Simulation summary

Mg3Ga4Al2 [C2/m] / DFT-r2SCAN / mean Bader charge (Mg): 1.52 e / mean Bader charge (Ga): -1.70 e / mean Bader charge (Al): 1.13 e
RuIr6Cu [P4/mmm] / DFT-r2SCAN / mean Bader charge (Ru): 0.44 e / mean Bader charge (Ir): -0.14 e / mean Bader charge (Cu): 0.41 e
vacancy-ordered double perovskite Rb2SnBr6 [Fm-3m] / r²SCAN+rVV10 / mean Bader charge (Rb): 0.87 e / mean Bader charge (Sn): 1.80 e / mean Bader charge (Br): -0.59 e
Y2Ru2Ga [Immm] / DFT-r2SCAN / mean Bader charge (Y): 1.58 e / mean Bader charge (Ru): -1.46 e / mean Bader charge (Ga): -0.26 e
Rb8H3Cl4F [R-3m] / r²SCAN+rVV10 / mean Bader charge (Rb): 0.82 e / mean Bader charge (H): -0.77 e / mean Bader charge (Cl): -0.85 e / mean Bader charge (F): -0.89 e
ZrAs8O18 [C2/c] / DFT-r2SCAN / mean Bader charge (Zr): 2.80 e / mean Bader charge (As): 2.38 e / mean Bader charge (O): -1.22 e
Ba2HfZrSe6 [Fm-3m] / r²SCAN+rVV10 / mean Bader charge (Ba): 1.56 e / mean Bader charge (Hf): 2.11 e / mean Bader charge (Zr): 2.06 e / mean Bader charge (Se): -1.21 e
BaCaAs2O7 [P-1] / DFT-r2SCAN / mean Bader charge (Ba): 1.69 e / mean Bader charge (Ca): 1.65 e / mean Bader charge (As): 2.80 e / mean Bader charge (O): -1.28 e
SrPdF4 [Fddd] / DFT-r2SCAN / mean Bader charge (Sr): 1.74 e / mean Bader charge (Pd): 1.17 e / mean Bader charge (F): -0.73 e
MnFe3P2 [Pm] / DFT-r2SCAN / mean Bader charge (Mn): 0.82 e / mean Bader charge (Fe): 0.36 e / mean Bader charge (P): -0.95 e
Ag12ZnAl6 [R-3] / DFT-r2SCAN / mean Bader charge (Ag): -0.46 e / mean Bader charge (Zn): 0.34 e / mean Bader charge (Al): 0.86 e
KYb(NH2)4 [C2/c] / DFT-r2SCAN / mean Bader charge (K): 0.84 e / mean Bader charge (Yb): 2.10 e / mean Bader charge (N): -1.37 e / mean Bader charge (H): 0.32 e
Rb4P2O7 [P6_3/mmc] / DFT-r2SCAN / mean Bader charge (Rb): 0.88 e / mean Bader charge (P): 3.86 e / mean Bader charge (O): -1.61 e
Mg3IrIn [P2_1/m] / DFT-r2SCAN / mean Bader charge (Mg): 1.51 e / mean Bader charge (Ir): -3.83 e / mean Bader charge (In): -0.70 e
Tl3Hg2PaSe6 [C2/m] / r²SCAN+rVV10 / mean Bader charge (Tl): 0.57 e / mean Bader charge (Hg): 0.44 e / mean Bader charge (Pa): 2.15 e / mean Bader charge (Se): -0.79 e
C8H8EuNO9 [P-1] / r²SCAN+rVV10 / mean Bader charge (N): -0.74 e / mean Bader charge (H): 0.39 e / mean Bader charge (Eu): 2.24 e / mean Bader charge (C): 0.76 e / mean Bader charge (O): -1.19 e